Simulation summary

We ran r2SCAN+rVV10 on TiO2 in the rutile structure with Ti partially replaced by Y and W (2 and 1, respectively, in 16 formula units) (lowest in energy of the arrangements tried, cell shape and volume relaxed, space group P1) (remark: not checked against measurements; the rutile cell can't hold a distortion that may lower it) and found that its effective coordination number of Y is 6, its largest displacement of Y from its ideal site is 0.29 Å, its mean bond length of W is 1.909 Å, its shortest bond of W is 1.862 Å, its effective coordination number of W is 5.9 and its largest displacement of W from its ideal site is 0.08 Å.